{"compound": "Na1 O8 P2 Ru1", "space_group": "R-3", "method": "r²SCAN", "distance to the next valence band of its spin [eV]": 0.19}
{"compound": "B2 Ba2 Fe1 O6", "space_group": "P-1", "method": "r2SCAN+U", "distance to the next valence band of its spin [eV]": 1.18}
{"compound": "Ac1 Co1 O6 Tc1", "space_group": "P312", "method": "r2SCAN+U", "distance to the next valence band of its spin [eV]": 0.78}
{"compound": "KCmO2", "space_group": "R-3m", "method": "r²SCAN", "distance to the next valence band of its spin [eV]": 0.07}
{"compound": "Al1 Co1 Fe1 S4", "space_group": "P4122", "method": "r²SCAN", "distance to the next valence band of its spin [eV]": 0.00}
{"compound": "Ba2YNpS6", "space_group": "P21/c", "method": "r2SCAN+rVV10", "distance to the next valence band of its spin [eV]": 0.00}
{"compound": "O4 Sr2 Tc1", "space_group": "I4/mmm", "method": "r²SCAN", "distance to the next valence band of its spin [eV]": 0.41}
{"compound": "K3 Na1 Np2 Te6", "space_group": "C2/m", "method": "r2SCAN+rVV10", "distance to the next valence band of its spin [eV]": 0.00}
{"compound": "Na6 O6 Pu1", "space_group": "R-3", "method": "r²SCAN", "distance to the next valence band of its spin [eV]": 0.81, "distance to the valence top of the other spin [eV]": 1.33}
{"compound": "3R-AgFeO2", "method": "r2SCAN+U", "distance to the next valence band of its spin [eV]": 0.05}
{"compound": "N3 Ru1 Sr3", "space_group": "Cmcm", "method": "r²SCAN", "distance to the next valence band of its spin [eV]": 0.20}
{"compound": "Np2ZrS6", "space_group": "C2/m", "method": "r2SCAN+rVV10", "distance to the next valence band of its spin [eV]": 0.00}
{"compound": "CaNiCoF6", "space_group": "P42nm", "method": "r2SCAN+U", "distance to the next valence band of its spin [eV]": 0.00, "distance to the valence top of the other spin [eV]": 0.82}
{"compound": "rhodochrosite (MnCO3)", "space_group": "R-3c", "method": "r2SCAN+U", "distance to the next valence band of its spin [eV]": 0.08}
{"compound": "K1 Pu1 Se4", "space_group": "P4/nbm", "method": "r2SCAN+rVV10", "distance to the next valence band of its spin [eV]": 0.00}
{"compound": "F6 Pd1 Zr1", "space_group": "Fm-3m", "method": "r²SCAN", "distance to the next valence band of its spin [eV]": 0.01}
{"compound": "Rb4As3", "space_group": "Cmcm", "method": "r2SCAN+rVV10", "distance to the next valence band of its spin [eV]": 0.02}
{"compound": "Cr2 S6 Tl2 U1", "space_group": "C2/m", "method": "r²SCAN", "distance to the next valence band of its spin [eV]": 0.01}
{"compound": "I1 O8 P2 Pu1", "space_group": "C2/m", "method": "r²SCAN", "distance to the next valence band of its spin [eV]": 0.02}
{"compound": "K2 O4 Pd1 Pt1", "space_group": "Amm2", "method": "r²SCAN", "distance to the next valence band of its spin [eV]": 0.06}
{"compound": "Ca1 Fe2 H1 O12 P3", "space_group": "P21/c", "method": "r2SCAN+U", "distance to the next valence band of its spin [eV]": 0.00}
{"compound": "CeHf2MoO8", "space_group": "Cmmm", "method": "r2SCAN+U", "distance to the next valence band of its spin [eV]": 0.00}
{"compound": "Cl5 Li1 Np1 Tl1", "space_group": "C2/c", "method": "r2SCAN+rVV10", "distance to the next valence band of its spin [eV]": 0.10}
{"compound": "Cl6 In1 Na1 Pa1", "space_group": "P-31c", "method": "r2SCAN+rVV10", "distance to the next valence band of its spin [eV]": 0.00, "distance to the valence top of the other spin [eV]": 1.33}